Computed values

Formula & Case & Method & Remark & Result \\
\hline
isolated slab with 8 metal-atom layers built from bulk P21/c Hf$_{0.5}$Zr$_{0.5}$O$_{2}$ in the (-111) orientation & alternating Hf and Zr planes, bare surfaces & r2SCAN+rVV10 & the same calculation in HSE06 missed its lab check; the k-mesh can miss a band edge & ionisation energy (from the bulk band edge, face with the higher vacuum level) 7.24 eV; ionisation energy (from the bulk band edge, face with the lower vacuum level) 7.21 eV \\
a free-standing (011) film of 3 cation layers cut from polar orthorhombic (Pca21) HfO2 & polar axis c, bare, faces named by its polarization as cut & r2SCAN+rVV10 & not checked against measurements; the film left that phase as it relaxed, and what it became depends on the search; the k-mesh can miss a band edge & ionisation energy (polarization's positive face) 6.21 eV; ionisation energy (polarization's negative face) 7.68 eV; electron affinity (polarization's positive face) 1.82 eV; electron affinity (polarization's negative face) 3.29 eV; computed band gap (counting any surface states) 4.39 eV \\
isolated slab with 8 metal-atom layers built from bulk P21/c ZrO$_{2}$ in the (-111) orientation & double-sided H$_{2}$O adsorption, 4 per side per 44 Å² cell & one-shot HSE06 on r2SCAN+rVV10 orbitals and geometries & not checked against measurements; some molecules are loosely bound and turn easily; sensitive to the arrangement of H; the k-mesh can miss a band edge & ionisation energy (face with the higher vacuum level) 6.36 eV; ionisation energy (face with the lower vacuum level) 6.31 eV; electron affinity (face with the higher vacuum level) 1.03 eV; electron affinity (face with the lower vacuum level) 0.97 eV; computed band gap (counting any surface states) 5.34 eV \\